Calculated properties

[MACE-MPA-0 (machine-learned potential)] Ba3In4Sr2 in No. 164: softest optical mode frequency at q = 0 (negative if unstable) = 33.43 cm^-1
[r2SCAN meta-GGA] GeHfTi in No. 157, neutral V(Ge) center (next to 3 Hf and 6 Ti), cell size N_atoms = 27: density of states N(E) averaged over approximately E_F ± 0.4 eV = 0.627 states/eV per atom
[rev-vdW-DF2] Al5As4In2P3 in No. 160, S(As) center (site 3 of 4), substitution level 1/12 (remark: doubtful: it includes the strain energy of another functional's geometry): substitution energy = 0.08 eV
[DFT (PBEsol)] Al5Co2NiRu2, (11-20)-oriented film, approximately 8 Å thick, indexed in the ordered unit cell, with Cu on the outermost Al sites: net magnetic moment μ = 0.16 μB per atom
[DFT-LDA] CuNbPtRh in No. 119: density of states N(E) averaged over approximately E_F ± 0.2 eV = 0.427 states/eV per atom, Fermi-surface average of v_F = 5.570 10⁵ m/s
[HSE06 hybrid DFT] MoP3TaW in No. 146, Hf(W) center, substitution level 1/4: density of states N(E) averaged over approximately E_F ± 0.4 eV = 0.343 states/eV per atom
[DFT (PBEsol)] D022 tantalum trialuminide, W(Ta) center, substitution level 1/9: substitution energy = 0.80 eV
[HSE06 hybrid DFT] Rh3Ni in Pm-3m, (111) surface, 8.6 Å film: calculated E_gap = 0.00 eV
[r2SCAN+D3(BJ)] SeTeZr in No. 12, atomically thin sheet, 1-layer slab: CBM depth below vacuum = 5.01 eV
[PET-OMAD-S (machine-learned potential)] Ir2Sn3Ti3 in No. 189, Nb(Ti) center, substitution level 1/9: substitution energy = 0.77 eV
[AM05] MgYPt2 in Fm-3m, neutral Y-on-Pt antisite, 32-atom cell, from the pure elements (remark: doubtful: it includes the strain energy of another functional's geometry): E_f = 2.04 eV
[WC] SrMg5TeSe5 in P1 (remark: doubtful: it includes the strain energy of another functional's geometry): mixing enthalpy with respect to C2/m SrMg5Te6 and C2/m SrMg5Se6 = 15.45 meV atom⁻¹
[r2SCAN meta-GGA] cobalt(II) selenide, Te(Se) center in a sheet, substitution level 1/18: substitution energy = 0.45 eV
[rMS-RPBEl] Cs2LiTlCl6 in Fm-3m, neutral Cl vacancy, 30-atom cell, from the pure elements (remark: doubtful: it includes the strain energy of another functional's geometry): E_f = 1.11 eV
[WC] Ge2SiSn2 in No. 12, (0 1 0)-oriented surface, d_slab = 7.6 Å: density of states N(E) averaged over approximately E_F ± 0.2 eV = 0.498 states/eV per atom
[r2SCAN meta-GGA] Al4Co3Ru5Ta4 in No. 215: net magnetic moment μ = 0.19 μB per atom
[r2SCAN+D4] Sb4SSe3Te2 in Cm, neutral S-on-Sb antisite (site 2 of 4), 30-atom cell, from the pure elements (remark: doubtful: it includes the strain energy of another functional's geometry): E_f = 1.50 eV
[DFT (PBEsol)] B2FeMnSc in No. 119, neutral V(B) center, cell size N_atoms = 25: density of states N(E) averaged over approximately E_F ± 0.4 eV = 0.704 states/eV per atom, spin polarization near the Fermi level = 20.82 %, net spin magnetization integrated over the cell = 13.37 μ_B, largest on-site spin moment = 1.577 μ_B
[r2SCAN meta-GGA] Pt3Ni5GeSi3 in Pm: density of states N(E) averaged over approximately E_F ± 0.4 eV = 0.223 states/eV per atom
[HSE06 hybrid DFT] PbAt2 in P63mc, sheet, 1 layer: electron effective mass m* = 0.20 m₀
[r2SCAN meta-GGA] Pb2S3Sn2Te in No. 2, (1 0 0)-oriented surface, d_slab = 20.7 Å (remark: doubtful: the cells may differ in a second way, such as a distortion that only some of them made, so their differences needn't come from the stated change): calculated E_gap = 0.26 eV
[DFT-LDA] Mg12RhIn3 in P4/mmm, Tl substituting for In (site 2 of 2), 1 in 6 (remark: doubtful: it includes the strain energy of another functional's geometry): substitution energy = 0.05 eV
[HSE06 hybrid DFT] Ba5Bi2O2 in P4/mmm, neutral Ba vacancy (13-fold site), 36-atom cell (remark: doubtful): net spin magnetization integrated over the cell = 0.496 μ_B, largest on-site spin moment = 0.071 μ_B
[HSEsol+SOC] AlLaZn in No. 44, (1 0 0)-oriented surface, d_slab = 9.2 Å: vacuum work function = 3.46 eV